Simulation summary

* a-HfO2, one H2 molecule, energetically preferred site in one glass model, centered 2.41 Å from the nearest atom of the unperturbed network, closest approach H–O at 2.20 Å: rev-vdW-DF2 on r2SCAN+rVV10 geometries (remark: not checked against measurements; a learned potential made the glass; for the intact gas, which may also react with the glass) insertion energy (from the gas phase, negative when bound) 0.03 eV